Calculated properties

An In atom (with a share of the trapped electrons; neighbours O at 2.22, 2.28, 2.34, 2.40 and 2.43 Å; nearest metal In at 3.03 Å; 2.95 Å from the defect) at interstitial H (charge -1; as a hydroxyl; nearest metals In at 2.6 Å, In at 2.7 Å, In at 2.9 Å, Ga at 3.1 Å and In at 3.3 Å) in amorphous InGaZnO4 of low density (5.53 g/cm³) was studied in r²SCAN (remark: such values missed their lab check, which had only other elements; a learned potential made the glass; metals trap two of the electrons, and in HSE06 such forms are almost never as stable as charge +1), where its quadrupole coupling constant C_Q of ¹¹⁵In equals -266 MHz and its quadrupolar asymmetry equals 0.39.